Within PBEsol ΔSCF on r2SCAN+rVV10 geometries, an O atom (bonded to C and Hf; O-C 1.40 Å, O-Hf 1.93 Å) of intact adsorbed Hf(OiPr)4 on a-Al₂O₃ (7.2 OH/nm²) (surface coverage 0.45 nm⁻²) (remark: not checked against measurements; one small patch, and a learned potential made the glass; the surface is metastable, as it has a lower form) is found to have a core-level O 1s binding-energy shift (relative to O bonded to C and Hf in gaseous Hf(OiPr)4) of -0.50 eV.

Within ωB97X-D3(BJ), the transition state for formation of GeH₃SiHCl₂ and H₂ from GeH₄ and SiH₂Cl₂ by homogeneous vapor-phase silylation (reaction path with spin multiplicity 1) is found to have an abs(ν_imag) of 1309 cm-1, a r(H–Si) for the extra bond linking the two reactants of 1.59 Å, a bond order (Mayer) of the additional H···Si bonding interaction between the reactants of 0.43 and a Hirshfeld group charge Q of the atoms originating from the first reactant of 0.13 e.

Tc on the Mg site in MgO (space group Fm3̄m, #225) (charge -1, atom: Mg with 6 O at 1.98 to 2.11 Å, 4.2 Å from the defect) was studied in HSE06 ΔSCF on r2SCAN geometries (remark: such values missed their lab check, which had only other elements; the frozen core may make Mg's shifts 10 to 20% too large), where its Mg 2p BE shift vs. pristine crystal equals -0.52 eV.

Within hybrid DFT (HSE06), substitutional La on the Mo site in freestanding 2H-MoSe₂ monolayer (remark: such sites, shapes and spins missed their lab check) is found to have a net magnetic moment from spin at q = -2 of 1 μ_B, a nearest-neighbor distance of the La atom (to Se) in the -2 charge state of 2.82 Å and a La Bader charge, charge state -2 of 1.54 e.

a near-interface H_i at the Al₀.₂₅Ga₀.₇₅N(0001)/Al₂O₃ interface (4.6 Å on the Al₂O₃ side of interface 2 (N-face Al₀.₂₅Ga₀.₇₅N(0001̄)/a-Al₂O₃), bonded to 1 O at charge +1 and 1 Al at charge -1, EF = VBM(Al₀.₂₅Ga₀.₇₅N), reservoir: H₂ molecules) was studied in hybrid DFT (HSE06) (remark: one site in one model; not checked against measurements), where its defect formation energy in charge state 0 equals 2.47 eV and its defect formation energy in charge state -1 equals 3.91 eV.

Within DFT (r2SCAN), Ti on Hf's site next to interstitial N in monoclinic HfO2 (space group P21/c) (net spin 0 μB at charge +3 and 1 μB at charge +2, in a metastable form at charge +2) (remark: it has rearranged away from the named sites; the host also self-traps holes; such values missed their lab check) is found to have a luminescence band width at 0 K for capture of a hole by the defect with charge +2 of 0.52 eV.

N_Si–H complex near the SiO₂/Si(001) interface (model 2) (0.8 Å into the a-SiO₂ from interface 1) was studied in HISS (remark: one site in one model; one charge is only metastable; includes a wider rearrangement of the stack; its rebonding leaves an atom further out short of a bond; its depth differs with its charge; the same calculation in HSE06 missed its lab check), where its Fermi energy relative to the Si VBM at which charge states +2 and 0 are equally stable equals -0.33 eV and its Fermi energy relative to the Si VBM at which charge states +1 and 0 are equally stable equals -0.84 eV.

Within DFT (r2SCAN), an O atom (bonded to 3 Ga; 3.90 Å from the defect) at an O vacancy holding one H (charge -1; as H on metal; the missing O was bonded to 1 In and 2 Ga; nearest metals Ga at 1.4 Å, Ga at 1.6 Å, In at 2.4 Å, Ga at 2.8 Å and Ga at 3.4 Å) in amorphous indium-gallium oxide (1:5 In:Ga) (remark: such values missed their lab check; a learned potential made the glass; metals trap two of the electrons, and in HSE06 such forms are almost never as stable as charge +1) is found to have a nuclear quadrupole coupling constant C_Q of ¹⁷O of 5.04 MHz and a quadrupolar asymmetry of 0.13.

the reaction Ir(MeCp)(chd)* → Ir(chd)* + (MeCp)* on Ir(211) precovered with 1.6 (MeCp) per nm² (1.82 nm² cell, chd: 1,3-cyclohexadiene) was studied in RPBE//rev-vdW-DF2 (remark: the top lies below the separated reactants or products), where its apparent activation barrier, referenced to the gas-phase reactant equals 0.63 eV and its ΔΔE_TS (covered − clean, each vs. gas phase) equals 1.84 eV.

Within DFT-PBEsol, the band of the rock of CH3 bonded to Si (mixed with the antisymmetric Si-C stretch of CH3 bonded to Si; the 3rd highest in wavenumber of 3 such; 2 modes per cell) at the reacting site before the step O-SiMe3* + Si2Cl6 → O-Si(SiCl3)Cl2* + SiMe3Cl (earlier: SiMe3(NMe2) binds at O-H and loses NMe2 as HNMe2; SiCl3 = trichlorosilyl) on hydroxylated α-cristobalite SiO₂(101) (single silanols, 4.9 OH/nm²) (computational cell 1.6 nm² in area) (remark: not checked against measurements; less sure, as it couples to atoms that were held; rough, from few k-points) is found to have an in-plane IR intensity per cell (x + y) of 25 km/mol.

fcc Cu (perfect crystal) (uniaxial tensile strain perpendicular to (117) at 0 K, no Poisson contraction or shear, minimal cell precluding slip, positive in tension) was studied in DFT-PBEsol, where its σn at ε = 18% equals 22.7 GPa, its σn at ε = 21% equals 24.3 GPa, its σn at ε = 24% equals 25.4 GPa, its σn at ε = 27% equals 26.0 GPa, its σn at ε = 30% equals 26.3 GPa and its σn at ε = 33% equals 26.4 GPa.

Within r2SCAN + transition-state theory with a kT/h prefactor, near-interface oxygen vacancy in a-La₂O₃/a-HfO₂ (0.5 Å into the amorphous HfO2 from interface 1, total charge 0, reaction: the O vacancy + H2 → 2 H on its cations) (remark: one path at one site in one model; may include a change elsewhere in the stack; a lower spin state wasn't relaxed; not checked against measurements) is found to have a zero-point-corrected log10 of the reverse reaction rate in s⁻¹ at 125 °C of -30.0 and a zero-point-corrected log10 of the reverse reaction rate in s⁻¹ at 400 °C of -12.2.

Within HSE06 + one-dimensional multiphonon theory, Mn on the Si site in 3C-CSi (spin magnetic moments of 2 and 3 μB in charge states +1 and 0, respectively) (remark: the carrier changes its orbital on the way; from an extrapolated curve; other routes probably dominate; such values missed their lab check badly, and real capture can be far faster) is found to have an electron capture cross-section σn at 300 K via direct multiphonon emission, defect charge q = +1 before capture of 1.7e-16 cm², an electron capture cross-section σn at 150 K via direct multiphonon emission, defect charge q = +1 before capture of 2.3e-16 cm², an electron capture cross-section σn at 450 K via direct multiphonon emission, defect charge q = +1 before capture of 2e-16 cm², a nonradiative electron capture coefficient at 300 K, direct multiphonon emission, for a center initially in charge state +1 of 3.6e-09 cm³/s and a thermal activation energy of σn near 300 K, electron capture at q = +1 of 0.00 eV.

Within RPBE on r2SCAN geometries, amorphous Ta₇₅Si₂₅ with one added Pt atom (largest-void insertion with ionic relaxation, mean of the per-site values) (remark: the same calculation in r2SCAN missed its lab check; a learned potential made the glass; single hops understate the barrier to diffusion) is found to have a lowest barrier for a single hop of 0.83 eV and an E_sol at the saddle point of the easiest hop, referenced to bulk Pt of 0.75 eV.

the second intermediate in the aqueous cleavage of the Al-P bond of Al(OH)2(H2O)-PH2 (a cluster model of AlP) by HBr (3 further explicit waters, etchant at 1 mol/L, its parts already together, a path on which the metal first binds the new group; at this point: with the bond whole and a new group other than water on the metal) was studied in ωB97M-V/SMD//B3LYP-D4, where its WBI(Al–P_leaving) equals 0.40, its charge of the central Al in Knizia's intrinsic atomic orbital scheme equals 1.21 e, its q_IAO(leaving P) equals 0.21 e and its WBI(Al–Br, new bond) equals 0.77.

Within PBE0-D3(BJ) on r2SCAN+rVV10 geometries, the reaction Al-O + HCl → Al-Cl + H-O of one molecule with one Al-O bond in Al₃O₃N (amorphous) (for a single 1.95 Å bond selected for its low transition-state energy, attacked Al coordinated by 4 O and 1 N, leaving O by 3 Al at 109° and 138° to that bond) (remark: a learned potential made the glass) is found to have a theoretical E_LUMO − E_HOMO at Γ for the starting cell without the molecule of 5.35 eV.

the aqueous cleavage of the Hf-O bond of HfF3-OSi(OH)3 (a cluster model of a silicate of Hf) by F⁻ (3 further explicit waters, etchant at 1 mol/L, a path on which the metal first binds the new group) was studied in PBE0-D3(BJ)/SMD//B3LYP-D4 (remark: this method missed its lab check; includes the metal's uptake of water; the metal may hold too few waters; forms with a further bridge, which can be much lower, were left out), where its ΔG(TS3, Hf–O cleavage) vs. separated reactants at 25 °C equals -50.9 kJ mol⁻¹.

Within rev-vdW-DF2, the Rh(CH₃C(O)CHC(CH₂)O)(CO)₂/Rh(100) adsorption system is found to have a length of the longest Rh-C bond within the adsorbed species of 2.03 Å.

Within DFT (r2SCAN), Pt diffusing interstitially in MoN (space group Pnma, #62) (lattice constants b < c < a) (remark: not checked against measurements; the perfect host can distort, which makes this less sure) is found to have an activation energy for migration in the [010] direction of 2.84 eV, a migration energy in the (100) plane of 3.23 eV, an Em (3D), upper bound of 3.35 eV, a dissolution energy of Pt at the rate-limiting saddle point (reference: bulk platinum) of 10.94 eV, an energy cost of the true interstitial over the most stable form, where it replaces a host atom on its site of 1.49 eV and a direct interstitial hopping barrier (no intermediate substitutional configuration) of 1.86 eV.

Within hybrid DFT (HSE06), V_O with NH added, near the amorphous HfO₂/amorphous InGaZn₄O₇ interface (0.6 Å into the a-InGaZn₄O₇ from interface 1) (remark: one site in one model; a metastable level; the glass itself may hold the carrier; the passivant doesn't stay bonded at the defect; includes a wider rearrangement of the stack; an unsure charge correction; this method missed its lab check) is found to have a Fermi level above the amorphous InGaZn₄O₇ VBM at which charge states +5 and +4 have equal formation energy of 1.97 eV.

Within HSE06 + transition-state theory with a kT/h prefactor, the •Si≡Si_2O defect in the near-interface region of HfO₂/SiO₂ on (001)-oriented Si (structural model 2) (0.5 Å into the Si from interface 4, the lower (001) face of Si against SiO2, total charge -1, reaction: Si-H → H in one of that atom's back bonds) (remark: one path at one site in one model; a carrier stays in the bands, so the reacting atoms have another charge; this method missed its lab check) is found to have a log10 of the ZPE-corrected forward rate constant in s⁻¹ at 125 °C of -12.3 and a log10 of the ZPE-corrected forward rate constant in s⁻¹ at 400 °C of -1.8.

the reaction Ti(CH3)Cl3* + H* → Ti(CH3)Cl2* + HCl* on Si/Ti-terminated C54-TiSi2(131) (axes a < b < c) was studied in harmonic transition-state theory on RPBE//rev-vdW-DF2 (remark: the path's real top is probably higher; probably too high; only an estimate, as no saddle converged; a reactant or product has no intact minimum), where its log10 of the forward rate constant in s⁻¹ at 200 °C, per site at unit coverages equals -8.2, its log10 of the forward rate constant in s⁻¹ at 300 °C, per site at unit coverages equals -4.1 and its log10 of the forward rate constant in s⁻¹ at 400 °C, per site at unit coverages equals -1.3.

Within optB88-vdW//rev-vdW-DF2, CHNC on Pt(111) (remark: the same calculation in rev-vdW-DF2 missed its lab check) is found to have a ΔE_form with CH₄, NH₃ and H₂ gases as the energy reference of 3.63 eV.

Within ωB97M-V/C-PCM//B3LYP-D4, the Si(SiH₃)₂(OH)-H + H₂SO₅ reaction (aqueous Si-H oxidation, cluster model of Si) (stepwise oxidation by 1 molar preassociated etchant with 3 added explicit waters) (remark: this method missed its lab check) is found to have a Gibbs free energy barrier at 25 °C (largest rise from the reactants or any preceding minimum) of 119.5 kJ mol⁻¹ and a base-10 logarithm of the per-bond Eyring rate in s⁻¹ at 25 °C and a pre-associated etchant concentration of 1 mol L⁻¹ of -8.1.